Calculations on an antipolar Pbca HfO2 (001) slab in vacuum (6 cation layers) (indexed on a 10.0 × 5.2 × 5.0 Å cell, bare, doped with 2 N for O and 1 O vacancy per 52 Å² cell, dopants in the second cation layer) with r2SCAN+rVV10 (remark: not checked against measurements; includes a move of the O vacancy to the surface) yield a mean cation coordination number of N of 4, an average N bond length of 2.135 angstrom, an average Bader charge of N of -1.69 e, a distance between the two closest N atoms of 4.76 angstrom, a minimum distance r_min from N to the O vacancy site of 2.33 angstrom and an average change in bond vectors far from the dopants of 0.03 angstrom.